Calculated properties

* SiO2 (amorphous, densified), reaction Si-O + H2 → Si-H + H-O of one molecule with one Si-O bond, for the bond with the lowest-energy transition state found: r²SCAN on r²SCAN+rVV10 geometries (remark: barely checked against measurements; the glass is a bond-switching model; probably about 0.2 eV too low, to judge by coupled cluster on molecules) activation barrier (from the molecule's lowest state beside the bond) 1.66 eV